An H atom (neighbours Zn at 1.63 Å (which has 3 O), Zn at 1.71 Å (3 O); nearest O at 2.49 and 2.79 Å) at an O vacancy holding one H (charge 0; as H on metal; the missing O was bonded to 5 Zn; nearest metals Zn at 2.0 Å, Zn at 2.2 Å, Zn at 2.2 Å, Zn at 2.4 Å and Zn at 2.5 Å) in Ga-Zn-O in the amorphous phase (Ga:Zn at. ratio 1:5) was studied in HSE06 on r2SCAN geometries (remark: not checked against measurements; a learned potential made the glass; it may ionize in a larger cell; this form is never the stable one in HSE06), where its ¹H isotropic hyperfine coupling constant equals 41.5 MHz, its ¹H hyperfine coupling tensor principal component (smallest in magnitude) equals 38.1 MHz, its intermediate-magnitude principal value of the ¹H hyperfine tensor equals 38.4 MHz and its ¹H A-tensor principal value (largest by absolute value) equals 48.0 MHz. Ruddlesden-Popper Sr4Ti3O10 with 2 Hf for Ti in 2 formula units (lowest arrangement found, stress-free, space group P21/c, the ideal Ruddlesden-Popper cell's axes a ≤ b) was studied in PBEsol (remark: the same calculation in PBEsol on the r2SCAN+rVV10 structure missed its lab check; the Ruddlesden-Popper cell can't hold tilts that may lower it), where its a-axis high-frequency permittivity ε∞ equals 5.09, its ε∞ (E ∥ b) equals 5.09 and its high-frequency dielectric constant along c equals 5.02. Within LAK on r2SCAN geometries, an O atom (bonded to 1 Ga and 2 Zn at 1.83 to 1.94 Å) in Ga-Zn-O in the amorphous phase (Ga:Zn at. ratio 2:1) (pristine, quenched model 8) (remark: such values missed their lab check; a learned potential made the glass) is found to have a ¹⁷O quadrupole coupling constant (C_Q) of 3.81 MHz. A neutral aluminum vacancy (VAl) in aluminum (Al) (Fm3̄m) was studied in optB86b-vdW on r2SCAN geometries (remark: not checked against measurements), where its E_form equals 0.52 eV. Within r2SCAN ΔSCF on r2SCAN+rVV10 geometries, a surface Si atom (bonded to 3 Co and 2 Si, and to Cl of the adsorbate; level with the adsorbate-free surface's top heavy atom; one of 2 alike) beside intact adsorbed GaCl3 on CoSi₂(111) (bare, Si-Co-Si termination) (adsorbed at an areal density of 0.91/nm²) (remark: its lab check passed, but had no case like this; partly dissociated, with a bond stretched by over 18%; at best metastable, as a reacted form is lower) is found to have a binding energy of the Si 2p3/2 photoemission line (zero at the Fermi level, calibrated using one measured line) of 99.69 eV, a binding energy offset of the silicon 2p3/2 photoemission peak from the substrate's own peak of 0.30 eV, an initial-state Si 2p3/2 chemical shift referenced to the substrate signal of 0.35 eV and a final-state contribution to the Si 2p3/2 core-level shift relative to the substrate peak of -0.05 eV. Within r2SCAN with semicore states, an O atom (bonded to 1 In, 2 Ga and 1 Zn at 1.88 to 2.22 Å) in amorphous In-Ga-Zn oxide (In:Ga:Zn = 2:3:1) (defect-free, quenched sample 3) (remark: such values missed their lab check; a learned potential made the glass) is found to have a ¹⁷O quadrupole coupling constant (C_Q) of -2.14 MHz. A Zn atom (bonded to 4 O at 1.96 to 2.07 Å) in amorphous indium gallium zinc oxide with an atomic ratio of In:Ga:Zn = 1:1:4 (pristine, quenched model 6) was studied in LAK on r2SCAN geometries (remark: such values missed their lab check; a learned potential made the glass), where its electric quadrupole interaction constant C_Q(⁶⁷Zn) equals 13.7 MHz. Within r2SCAN ΔSCF on r2SCAN+rVV10 geometries, a surface Ta atom (bonded to 10 Ta, and to Cl of the adsorbate; 0.1 Å above the adsorbate-free surface's top heavy atom; one of 9 alike) beside the adsorbed product of the step TaCl5 → TaCl4* + Cl* on bare Ta(110) (coverage 0.81 per nm²) (remark: its lab check passed, but had no case like this; the product may have lower forms) is found to have a binding energy of the Ta 4f7/2 photoemission line (zero at the Fermi level, calibrated using one measured line) of 22.15 eV, a binding energy offset of the tantalum 4f7/2 photoemission peak from the substrate's own peak of 0.58 eV, an initial-state Ta 4f7/2 chemical shift referenced to the substrate signal of 0.71 eV and a final-state contribution to the Ta 4f7/2 core-level shift relative to the substrate peak of -0.13 eV. Within PBEsol, the band of the antisymmetric C-H stretch of CH3 bonded to In and Mo (one mode per cell) at the reacting site after the step InMe3 → InMe2* + Me* on bare Mo(110) (1.1 nm² cell) (remark: the product may have lower forms) is found to have a d_avg of the bonds involved in the stretching mode of 1.103 Å. Within B2GP-PLYP-D3(BJ)//ωB97X-D3(BJ), gaseous Cr(CO)4(NMe3) (name: tetracarbonyl(trimethylamine)chromium) (remark: not checked against measurements; the double hybrid and the other functionals disagree; this method's vertical and adiabatic electronic energies are in an impossible order, so at least one is poor) is found to have an ionization energy without geometry relaxation of 8.20 eV. a substitutional fluorine impurity (F_O) in low-density (5.53 g cm⁻³) amorphous InGaZnO₄ (site-averaged value) was studied in r2SCAN + transition-state theory (remark: a learned potential made the glass; not checked against measurements; a lower hop is often missed; one hop doesn't show how mobile it is), where its log10 of the lowest-barrier hop rate per second, charge +1, F moving to another site, at 100 °C equals -5.5, its log10 of the lowest-barrier hop rate per second, charge +1, F moving to another site, at 250 °C equals -0.2 and its log10 of the lowest-barrier hop rate per second, charge +1, F moving to another site, at 400 °C equals 2.8. Within r2SCAN on HSE06 geometries, the magnesium–magnesium complex (MgAl–MgAl) in theta-alumina (charge +1, spin 3/2, on the Al site with 4 O at a mean 1.77 Å and the Al site with 6 O at a mean 1.93 Å, about C1 symmetry, nucleus: O with 1 Al at 1.88 Å and 2 Mg at 1.91 to 2.06 Å, with the most spin) is found to have a ¹⁷O CQ of -13.5 MHz and a net spin within the atom's Voronoi cell of 0.762 electrons. The lanthanum–carbon complex (LaHf–CO) in monoclinic hafnium oxide (on O bonded to 4 Hf at 2.20 Å on average, magnetization 1 μB per cell at charge 0 and 0 μB per cell at charge -1) was studied in DD-r2SCAN (remark: such values missed their lab check), where its E_rel (q = 0, from the q = -1 geometry) equals 1.19 eV, its Huang–Rhys factor S for relaxation in charge state 0 from the geometry of charge state -1 equals 32, its accepting-mode phonon energy ħΩ for charge state 0, along the 0/-1 configuration coordinate equals 32 meV, its E_rel (q = -1, from the q = 0 geometry) equals 1.15 eV, its Huang–Rhys factor S for relaxation in charge state -1 from the geometry of charge state 0 equals 32 and its accepting-mode phonon energy ħΩ for charge state -1, along the 0/-1 configuration coordinate equals 30 meV. Within rev-vdW-DF2, the transfer of one chlorine atom from Al(CH₃)₂Cl* to the surface, leaving Al(CH₃)₂*, on Al/Sc-terminated Al₃Sc(111) at an initial coverage of 16.4 Al* per nm² (surface cell area 1.16 nm²) (remark: this method missed its lab check on clean surfaces' barriers; the surface itself rearranges) is found to have an energy of the activated complex relative to the reactant in the gas phase of -1.07 eV. Within r2SCAN on HSE06 geometries, the fluorine–boron complex (FO–BSi) in zircon-type hafnium silicate (charge -1, spin 1/2, about Cs symmetry, nucleus: O with 1 Si at 1.65 Å and 2 Hf at 2.08 to 2.25 Å, 2.85 Å from the atom with the most spin, mean of 2 alike) (remark: this charge is never the stable one; in a test radical the isotropic part was over 25% off the all-electron value) is found to have a ¹⁷O A_iso of -49.9 MHz and an A_dip(¹⁷O) (A∥ = A_iso + 2A_dip) of -6.64 MHz. A fluorine-on-oxygen substitution (FO) in HZO (HfZrO₄) (Pc) (O position, neighbour shell 1 Hf + 2 Zr averaging 2.11 Å, spin moment 1 μB at q = 0, 0 μB at q = -1) was studied in HISS (remark: the host also self-traps holes; such values missed their lab check), where its PL band width W(0 K) for hole capture by the -1 state equals 0.51 eV.